First-principles data

CrWO4 (Cmmm); r²SCAN+U; rms atomic displacement of chromium per Cartesian direction at 298 K: 0.052 angstrom; rms atomic displacement of tungsten per Cartesian direction at 298 K: 0.050 angstrom; rms atomic displacement of oxygen per Cartesian direction at 298 K: 0.067 angstrom
CuGeO3 (R-3); r²SCAN; rms atomic displacement of copper per Cartesian direction at 298 K: 0.089 angstrom; rms atomic displacement of germanium per Cartesian direction at 298 K: 0.083 angstrom; rms atomic displacement of oxygen per Cartesian direction at 298 K: 0.109 angstrom
Er3O2F5 (Pnma); r²SCAN; rms atomic displacement of erbium per Cartesian direction at 298 K: 0.064 angstrom; rms atomic displacement of oxygen per Cartesian direction at 298 K: 0.071 angstrom; rms atomic displacement of fluorine per Cartesian direction at 298 K: 0.101 angstrom
LiVO2 (C2/m); r²SCAN+U; rms atomic displacement of lithium per Cartesian direction at 298 K: 0.117 angstrom; rms atomic displacement of vanadium per Cartesian direction at 298 K: 0.060 angstrom; rms atomic displacement of oxygen per Cartesian direction at 298 K: 0.071 angstrom
MgGaF5 (C222_1); r²SCAN; rms atomic displacement of magnesium per Cartesian direction at 298 K: 0.079 angstrom; rms atomic displacement of gallium per Cartesian direction at 298 K: 0.073 angstrom; rms atomic displacement of fluorine per Cartesian direction at 298 K: 0.095 angstrom
NaDyS2 (R-3m); r²SCAN; rms atomic displacement of sodium per Cartesian direction at 298 K: 0.130 angstrom; rms atomic displacement of dysprosium per Cartesian direction at 298 K: 0.085 angstrom; rms atomic displacement of sulfur per Cartesian direction at 298 K: 0.089 angstrom
LiCoAs (P4/nmm); r²SCAN; rms atomic displacement of lithium per Cartesian direction at 298 K: 0.127 angstrom; rms atomic displacement of cobalt per Cartesian direction at 298 K: 0.081 angstrom; rms atomic displacement of arsenic per Cartesian direction at 298 K: 0.082 angstrom
LaPtSi2 (Cmcm); r²SCAN; rms atomic displacement of lanthanum per Cartesian direction at 298 K: 0.071 angstrom; rms atomic displacement of platinum per Cartesian direction at 298 K: 0.067 angstrom; rms atomic displacement of silicon per Cartesian direction at 298 K: 0.079 angstrom
AlCrSbO6 (P4_2nm); r²SCAN+U; rms atomic displacement of aluminum per Cartesian direction at 298 K: 0.059 angstrom; rms atomic displacement of chromium per Cartesian direction at 298 K: 0.052 angstrom; rms atomic displacement of antimony per Cartesian direction at 298 K: 0.049 angstrom; rms atomic displacement of oxygen per Cartesian direction at 298 K: 0.066 angstrom
Sr2CuTeO6 (I4/m); r²SCAN; rms atomic displacement of strontium per Cartesian direction at 298 K: 0.087 angstrom; rms atomic displacement of copper per Cartesian direction at 298 K: 0.074 angstrom; rms atomic displacement of tellurium per Cartesian direction at 298 K: 0.059 angstrom; rms atomic displacement of oxygen per Cartesian direction at 298 K: 0.097 angstrom
Sr2TiO(PO4)2 (Cc); r²SCAN; rms atomic displacement of strontium per Cartesian direction at 298 K: 0.095 angstrom; rms atomic displacement of titanium per Cartesian direction at 298 K: 0.068 angstrom; rms atomic displacement of phosphorus per Cartesian direction at 298 K: 0.067 angstrom; rms atomic displacement of oxygen per Cartesian direction at 298 K: 0.092 angstrom
Al2GeO4(OH)2 (C2/c); r²SCAN; rms atomic displacement of aluminum per Cartesian direction at 298 K: 0.062 angstrom; rms atomic displacement of germanium per Cartesian direction at 298 K: 0.055 angstrom; rms atomic displacement of oxygen per Cartesian direction at 298 K: 0.072 angstrom; rms atomic displacement of hydrogen per Cartesian direction at 298 K: 0.166 angstrom
Ti2Si (I4/mcm); r²SCAN; rms atomic displacement of titanium per Cartesian direction at 298 K: 0.063 angstrom; rms atomic displacement of silicon per Cartesian direction at 298 K: 0.062 angstrom
MgSe2 (Pnnm); r²SCAN; rms atomic displacement of magnesium per Cartesian direction at 298 K: 0.116 angstrom; rms atomic displacement of selenium per Cartesian direction at 298 K: 0.102 angstrom
alpha-MgSO4; r²SCAN; rms atomic displacement of magnesium per Cartesian direction at 298 K: 0.082 angstrom; rms atomic displacement of sulfur per Cartesian direction at 298 K: 0.066 angstrom; rms atomic displacement of oxygen per Cartesian direction at 298 K: 0.087 angstrom
ordered In0.75Al0.25As (P-43m); r²SCAN+rVV10; rms atomic displacement of indium per Cartesian direction at 298 K: 0.107 angstrom; rms atomic displacement of aluminum per Cartesian direction at 298 K: 0.100 angstrom; rms atomic displacement of arsenic per Cartesian direction at 298 K: 0.098 angstrom
Be3P2 (P4_2/nmc); r²SCAN; rms atomic displacement of beryllium per Cartesian direction at 298 K: 0.095 angstrom; rms atomic displacement of phosphorus per Cartesian direction at 298 K: 0.077 angstrom
theta-CuAl2 (I4/mcm); r²SCAN; rms atomic displacement of copper per Cartesian direction at 298 K: 0.079 angstrom; rms atomic displacement of aluminum per Cartesian direction at 298 K: 0.093 angstrom
GeTa2O6 (Cc); r²SCAN; rms atomic displacement of germanium per Cartesian direction at 298 K: 0.085 angstrom; rms atomic displacement of tantalum per Cartesian direction at 298 K: 0.059 angstrom; rms atomic displacement of oxygen per Cartesian direction at 298 K: 0.081 angstrom
ZnVSiO5 (P-1); r²SCAN+U; rms atomic displacement of zinc per Cartesian direction at 298 K: 0.097 angstrom; rms atomic displacement of vanadium per Cartesian direction at 298 K: 0.065 angstrom; rms atomic displacement of silicon per Cartesian direction at 298 K: 0.062 angstrom; rms atomic displacement of oxygen per Cartesian direction at 298 K: 0.080 angstrom
TiFeRhAl (F-43m); r²SCAN; rms atomic displacement of titanium per Cartesian direction at 298 K: 0.056 angstrom; rms atomic displacement of iron per Cartesian direction at 298 K: 0.057 angstrom; rms atomic displacement of rhodium per Cartesian direction at 298 K: 0.052 angstrom; rms atomic displacement of aluminum per Cartesian direction at 298 K: 0.063 angstrom
CoPtF6 (R-3); r²SCAN+U; rms atomic displacement of cobalt per Cartesian direction at 298 K: 0.084 angstrom; rms atomic displacement of platinum per Cartesian direction at 298 K: 0.075 angstrom; rms atomic displacement of fluorine per Cartesian direction at 298 K: 0.109 angstrom
AgCuIn2S4 (I-4); r²SCAN; rms atomic displacement of silver per Cartesian direction at 298 K: 0.165 angstrom; rms atomic displacement of copper per Cartesian direction at 298 K: 0.142 angstrom; rms atomic displacement of indium per Cartesian direction at 298 K: 0.112 angstrom; rms atomic displacement of sulfur per Cartesian direction at 298 K: 0.112 angstrom
TbMn2Si2 (I4/mmm); r²SCAN; rms atomic displacement of terbium per Cartesian direction at 298 K: 0.071 angstrom; rms atomic displacement of manganese per Cartesian direction at 298 K: 0.072 angstrom; rms atomic displacement of silicon per Cartesian direction at 298 K: 0.074 angstrom